A15 Mo3Ga (Pm-3n), +0.75% biaxial strain in the (001) plane; MACE-MPA-0 (machine-learned potential); E(ε) − E(0) 2.558 meV per atom; average of the two in-plane principal stresses (tension taken as positive) 3.495 GPa
SiO2 (I41/amd); SevenNet-0+D3(BJ) (machine-learned potential); energy difference ΔE with respect to the P1 phase 115.7 meV per atom